Task: estimate the r2SCAN result for the (001) surface of K2Ag3In [Pmma].
Answer: work function Φ 3.22 eV

Q: What does r2SCAN give for the (100) face of TiFeOs2Al2 [Cmmm, orthorhombic]?
A: The work function Φ is 4.76 eV.

Q: What does r2SCAN give for the (111) face of Hf5As4 [Cmce, orthorhombic]?
A: The work function Φ is 4.01 eV.

Task: estimate the r2SCAN result for the (100) face of TiMoN2 [Pmm2, orthorhombic].
Answer: work function Φ 4.74 eV

Task: estimate the r2SCAN result for the (10-11) face of La3Nd2Ge3 [P63/mcm, hexagonal].
Answer: work function Φ 2.84 eV

Task: estimate the r2SCAN result for the (111) face of TiTa3Si2 [Cmmm, orthorhombic].
Answer: work function Φ 3.83 eV

Q: What does r2SCAN give for the (11-22) face of ZrPtGe [P-6m2, hexagonal]?
A: The work function Φ is 4.09 eV.

Task: estimate the r2SCAN result for the (115) face of TiNi15Si4 [P4/mmm, tetragonal] (spin polarization neglected).
Answer: work function Φ 5.05 eV

Q: What does r2SCAN give for the (10-13) face of ZnAl2 [P-3m1, trigonal]?
A: The work function Φ is 4.15 eV.

Task: estimate the r2SCAN result for the (14-50) surface of Ti7WRu6 [R-3].
Answer: work function Φ 4.50 eV

Task: estimate the r2SCAN result for the (105) face of Fe2Co [I4/mmm, tetragonal].
Answer: work function Φ 4.40 eV

Q: What does r2SCAN give for the (102) face of PaTaC2 [Pnma, orthorhombic]?
A: The work function Φ is 2.77 eV.

Task: estimate the r²SCAN+rVV10 result for the (411) face of Nb3S4 [Pnnm, orthorhombic].
Answer: work function Φ 4.14 eV

Q: What does r2SCAN give for the (110) surface of ScFe4Co3 [P4/mmm]?
A: The work function Φ is 4.32 eV.

Task: estimate the r2SCAN result for the (210) face of Lu2RuAl [Fm-3m, cubic].
Answer: work function Φ 3.31 eV

Q: What does r2SCAN give for the (100) face of Sc2Rh3Al9 [C2/c, monoclinic]?
A: The work function Φ is 4.48 eV.